Calculated properties

- IrRh2Pt in R-3m, (11-20) surface, 6.8 Å film: HSE E_vac − EF 4.78 eV